{"compound": "atomic N adsorbed on fluorinated rutile TiO2(110), with 5.2 terminal F and 5.2 bridging F per nm²", "system": "θ = 0.87 nm⁻²", "method": "ωB97M-V//r2SCAN+rVV10", "remark": "not checked against measurements; depends on the slab's thickness; the surface is metastable, as it has a lower form", "adsorption energy E_ads (negative = exothermic) [eV]": -0.18, "binding energy relative to ½ N2 (negative = more stable than ½ N2) [eV]": 4.83}